Li₄ClI₃ (P3m1) by DFT (LDA) => volume per atom 26.8 Å³ per atom